single Re atom on free-standing monolayer 1H-WSe2 with one Se of the top layer substituted by O, at the preferred binding site by r2SCAN+rVV10 (remark: a lower state that displaces an atom of the sheet isn't counted) => minimum Re–Se distance 2.43 Å